Calculated properties

- clean Ru(0001) vs. β-Si3N4(0001) (6.0 OH/nm², 6.0 NH/nm²), initial uptake of tricarbonyl(trimethylenemethane)ruthenium after the inhibitor 3-hexyne (100 Pa; a full layer wherever it stays), partial pressure of the precursor: 10 Pa: transition-state theory on optB88-vdW//r2SCAN+rVV10 (no better than guessing on published processes) (remark: r2SCAN+rVV10 missed its lab check on sticking probabilities; first steps on ideal surfaces, not a film's selectivity; the slab has a lower form; this approach missed its lab check on selectivity; uptake on Ru(0001) is rough; uptake on hydroxylated Si3N4 may be too low) orders of magnitude in uptake-rate ratio, Ru(0001) over hydroxylated Si3N4, at 150 °C -9.2